Computed values

Q: What does DFT (PBE) give for a neutral O vacancy in rock-salt barium oxide (simulation box of 32 atoms) (remark: doubtful: the moment doesn't fit the electron count, so bands are partly filled on this k-mesh)?
A: The net magnetic moment of the simulation cell (spin only) is 1.704 Bohr magnetons and the maximum local spin moment is 0.026 Bohr magnetons.

Q: What does DFT (PBE) give for a neutral Sc vacancy (site 1 of 2) in Sc2InN3 (P-3m1) (36-atom cell) (remark: doubtful: the moment doesn't fit the electron count, so bands are partly filled on this k-mesh)?
A: The net magnetic moment of the simulation cell (spin only) is 1.691 Bohr magnetons and the maximum local spin moment is 0.237 Bohr magnetons.

Task: estimate the r2SCAN meta-GGA result for Pb on the Bi site (site 3 of 5) in Bi5SbSe6 (P3m1) (site fraction 1/15) (remark: doubtful: the moment doesn't fit the electron count, so bands are partly filled on this k-mesh).
Answer: net magnetic moment of the simulation cell (spin only) 0.556 Bohr magnetons and maximum local spin moment 0.058 Bohr magnetons

Task: estimate the DFT (PBE) result for a neutral Sc vacancy in ScZnInO4 (R3m) (simulation box of 28 atoms).
Answer: net magnetic moment of the simulation cell (spin only) 3 Bohr magnetons and maximum local spin moment 0.461 Bohr magnetons